{"compound": "atomic S adsorbed on α-cristobalite SiO2(101) with 4.9 single silanols per nm²", "system": "coverage 0.61 per nm²", "method": "r2SCAN+rVV10", "remark": "at best metastable, as a reacted form is lower in r2SCAN+rVV10; a bond of the surface opens", "minimum S-Si distance between adsorbate S and surface Si [Å]": 2.11, "minimum S-O distance between adsorbate S and surface O [Å]": 1.67}